{"compound": "orthorhombic Bi4NiPd3Zr4", "space_group": "Fmm2", "method": "PBEsol+DMFT", "largest screened d-shell local moment in the paramagnetic phase [Bohr magnetons]": 0.066, "maximum short-time (τ = 0) d-shell moment [Bohr magnetons]": 1.033, "mass enhancement m*/m": 1.033}
{"compound": "trigonal Li3Na3NiO6Zn2", "space_group": "P31m", "method": "PBEsol+DMFT", "largest screened d-shell local moment in the paramagnetic phase [Bohr magnetons]": 1.900, "maximum short-time (τ = 0) d-shell moment [Bohr magnetons]": 1.929}
{"compound": "orthorhombic FeNi4Ru", "space_group": "Pmmm", "method": "PBEsol+DMFT", "largest screened d-shell local moment in the paramagnetic phase [Bohr magnetons]": 2.382, "maximum short-time (τ = 0) d-shell moment [Bohr magnetons]": 2.668}
{"compound": "rhombohedral C4Si3V", "space_group": "R3m", "system": "in the unit cell of NbSi3C4", "method": "PBEsol+DMFT", "largest screened d-shell local moment in the paramagnetic phase [Bohr magnetons]": 0.391, "maximum short-time (τ = 0) d-shell moment [Bohr magnetons]": 1.724, "mass enhancement m*/m": 1.295}
{"compound": "Co6AlGa", "space_group": "P4/mmm", "method": "PBEsol+DMFT", "largest screened d-shell local moment in the paramagnetic phase [Bohr magnetons]": 0.866, "maximum short-time (τ = 0) d-shell moment [Bohr magnetons]": 1.607, "mass enhancement m*/m": 2.036}
{"compound": "monoclinic Cl2OPdPt", "space_group": "C2/c", "method": "PBEsol+DMFT", "largest screened d-shell local moment in the paramagnetic phase [Bohr magnetons]": 0.060, "maximum short-time (τ = 0) d-shell moment [Bohr magnetons]": 0.840}
{"compound": "triclinic Ni5S", "space_group": "P-1", "system": "in the unit cell of Pd5S", "method": "PBEsol+DMFT", "remark": "doubtful: the cells may differ in a second way, such as a distortion that only some of them made, so their differences needn't come from the stated change", "largest screened d-shell local moment in the paramagnetic phase [Bohr magnetons]": 0.662, "maximum short-time (τ = 0) d-shell moment [Bohr magnetons]": 1.049, "mass enhancement m*/m": 3.199}
{"compound": "monoclinic Pd3Rh", "space_group": "C2/m", "method": "PBEsol+DMFT", "largest screened d-shell local moment in the paramagnetic phase [Bohr magnetons]": 0.364, "maximum short-time (τ = 0) d-shell moment [Bohr magnetons]": 1.313, "mass enhancement m*/m": 1.318}
{"compound": "orthorhombic O6Pd3Zn", "space_group": "Cmmm", "system": "uniaxial strain ε = -0.5% along [010]", "method": "PBEsol+DMFT", "largest screened d-shell local moment in the paramagnetic phase [Bohr magnetons]": 0.000, "maximum short-time (τ = 0) d-shell moment [Bohr magnetons]": 0.879}
{"compound": "orthorhombic Ca2PdRuZn", "space_group": "Imm2", "method": "PBEsol+DMFT", "largest screened d-shell local moment in the paramagnetic phase [Bohr magnetons]": 0.236, "maximum short-time (τ = 0) d-shell moment [Bohr magnetons]": 1.301, "mass enhancement m*/m": 1.257}
{"compound": "tetragonal MnSnTe4Tl2", "space_group": "I-42m", "method": "PBEsol+DMFT", "largest screened d-shell local moment in the paramagnetic phase [Bohr magnetons]": 4.799, "maximum short-time (τ = 0) d-shell moment [Bohr magnetons]": 4.821}
{"compound": "HgMn6Te7", "space_group": "I-4m2", "method": "PBEsol+DMFT", "largest screened d-shell local moment in the paramagnetic phase [Bohr magnetons]": 4.820, "maximum short-time (τ = 0) d-shell moment [Bohr magnetons]": 4.838}
{"compound": "BaCaMnO4", "space_group": "I4mm", "system": "on the lattice of BaSrMnO4", "method": "PBEsol+DMFT", "largest screened d-shell local moment in the paramagnetic phase [Bohr magnetons]": 2.948, "maximum short-time (τ = 0) d-shell moment [Bohr magnetons]": 3.155}
{"compound": "triclinic C32H22CuN8O4S4", "space_group": "P1", "system": "under 2 GPa", "method": "PBEsol+DMFT", "largest screened d-shell local moment in the paramagnetic phase [Bohr magnetons]": 0.082, "maximum short-time (τ = 0) d-shell moment [Bohr magnetons]": 0.373, "mass enhancement m*/m": 1.031}
{"compound": "tetragonal BiCuFe", "space_group": "P4/nmm", "system": "+1.6% strain along [001], no Poisson relaxation", "method": "PBEsol+DMFT", "largest screened d-shell local moment in the paramagnetic phase [Bohr magnetons]": 2.036, "maximum short-time (τ = 0) d-shell moment [Bohr magnetons]": 2.438}
{"compound": "RbCrTeO6", "space_group": "P312", "system": "at 5 GPa", "method": "PBEsol+DMFT", "largest screened d-shell local moment in the paramagnetic phase [Bohr magnetons]": 1.013, "maximum short-time (τ = 0) d-shell moment [Bohr magnetons]": 1.831, "mass enhancement m*/m": 3.405}
{"compound": "hexagonal NiRh3", "space_group": "P6_3/mmc", "system": "under 8 GPa", "method": "PBEsol+DMFT", "largest screened d-shell local moment in the paramagnetic phase [Bohr magnetons]": 0.291, "maximum short-time (τ = 0) d-shell moment [Bohr magnetons]": 1.298, "mass enhancement m*/m": 1.474}
{"compound": "cubic CoIrSnV", "space_group": "F-43m", "method": "PBEsol+DMFT", "largest screened d-shell local moment in the paramagnetic phase [Bohr magnetons]": 1.318, "maximum short-time (τ = 0) d-shell moment [Bohr magnetons]": 2.167}
{"compound": "orthorhombic BiCuPdSSe", "space_group": "Cmc2_1", "method": "PBEsol+DMFT", "largest screened d-shell local moment in the paramagnetic phase [Bohr magnetons]": 0.036, "maximum short-time (τ = 0) d-shell moment [Bohr magnetons]": 0.829, "mass enhancement m*/m": 1.015}
{"compound": "Ti3Pd13", "space_group": "P-6m2", "system": "on the lattice of Ti3Ni13", "method": "PBEsol+DMFT", "largest screened d-shell local moment in the paramagnetic phase [Bohr magnetons]": 0.089, "maximum short-time (τ = 0) d-shell moment [Bohr magnetons]": 1.624}
{"compound": "hexagonal GaLaNi2", "space_group": "P6_3/mmc", "method": "PBEsol+DMFT", "largest screened d-shell local moment in the paramagnetic phase [Bohr magnetons]": 0.069, "maximum short-time (τ = 0) d-shell moment [Bohr magnetons]": 0.994, "mass enhancement m*/m": 1.199}
{"compound": "orthorhombic YFeO3 (yttrium orthoferrite)", "space_group": "Imma", "method": "PBEsol+DMFT", "largest screened d-shell local moment in the paramagnetic phase [Bohr magnetons]": 4.648, "maximum short-time (τ = 0) d-shell moment [Bohr magnetons]": 4.679}
{"compound": "Co5Ir", "space_group": "P4/mmm", "system": "-0.5% biaxial strain in the (001) plane", "method": "PBEsol+DMFT", "largest screened d-shell local moment in the paramagnetic phase [Bohr magnetons]": 0.821, "maximum short-time (τ = 0) d-shell moment [Bohr magnetons]": 1.630, "mass enhancement m*/m": 2.093}
{"compound": "trigonal In3NiPd2", "space_group": "P3m1", "method": "PBEsol+DMFT", "largest screened d-shell local moment in the paramagnetic phase [Bohr magnetons]": 0.217, "maximum short-time (τ = 0) d-shell moment [Bohr magnetons]": 0.985, "mass enhancement m*/m": 1.399}